compound	case	theory	remark	oxygen-17 quadrupolar coupling C_Q [MHz]
amorphous InGaZnO4 of low density (5.53 g/cm³)	O atom (bonded to 2 In and 1 Zn at 1.85 to 2.10 Å), defect-free, quenched sample 2	LAK on r2SCAN geometries	such values missed their lab check; a learned potential made the glass	3.54